Crystal, Space group, Case, Theory, Remark, Result
AlAsCa2Ge, P-1, "neutral vacancy on the aluminum sublattice, 30-atom cell, chemical potentials of the pure elements", DFT-HSE06, doubtful: it includes the strain energy of another functional's geometry, E_f 2.15 eV
Ti6NbMoC4, R3m, "neutral Ti vacancy (site 1 of 2), 24-atom cell", HISS, -, DOS near EF (about ±0.4 eV) 0.415 states/eV per atom
(10-10) Al2Fe3Si surface, P63/mmc, t_film = 4.1 Å, r2SCAN+rVV10, -, DOS near EF (about ±0.2 eV) 0.575 states/eV per atom; spin polarization near EF -56.24 %; maximum local spin moment 2.668 μB
AuCa4Zn, P4/mmm, -, r2SCAN+D3(BJ)-ATM, -, average volume per atom 29.3 Å^3/atom
AlCaMgZn2, I-4m2, "neutral vacancy on the aluminum sublattice, 25-atom cell, chemical potentials of the pure elements", PET-OMat-S (machine-learned potential), -, E_f 1.11 eV
AgCdInMgS4, Cm, -, DFT-HSE06, -, ΔH_mix relative to Mg2AgInS4 (Cm) and Cd2AgInS4 (Cm) -0.606 meV per atom
L12 PdCu3, Pm-3m, "Lu substituting for Pd, 1 in 8", r2SCAN+SOC, -, energy of substitution 0.33 eV
(100) BY surface, Cmcm, t_film = 8.8 Å, r2SCAN+D3(BJ), -, surface formation energy 1.93 J m-2